clean (110) surface of RuAl, O atom (bonded to C, and to Ru of the surface; one of 4 alike) of intact adsorbed Cr(CO)6, θ = 1.00 nm⁻²; r2SCAN on r2SCAN+rVV10 geometries (remark: at best metastable, as a reacted form is lower); ground-state q_Bader(O): -1.10 e; Bader charge of O with the core hole (hole charge included): -0.75 e; ΔN_Bader of the adsorbate (core-hole state minus ground state, overestimates charge transfer): 0.89
thermal ALD of Ru on Ru(0001) from Ru(acac)2(CO)2, then (CH3)3CNH2, doses: 10 Pa for 2 s then 100 Pa for 10 s, with 5 s purges, acac: acetylacetonate; a mean-field microkinetic model on r2SCAN+rVV10//rev-vdW-DF2 (worse than guessing on published processes) (remark: this model missed its lab check; the model has no sink for the precursor's carbon, so any that stays limits growth; no growth of Ru, with solid C favoured; that may be false, as this functional puts deposition too far uphill); net Ru gain per ALD cycle at a substrate temperature of 100 °C: 0.00 atoms/nm²; net Ru gain per ALD cycle at a substrate temperature of 200 °C: 0.00 atoms/nm²; net Ru gain per ALD cycle at a substrate temperature of 300 °C: 0.00 atoms/nm²; net Ru gain per ALD cycle at a substrate temperature of 400 °C: 0.00 atoms/nm²